Computed values

TaSe4 (space group P4/mcc), (110) surface, 16.7 Å film by MACE-MPA-0 (machine-learned potential) → specific surface energy 0.1 J/m²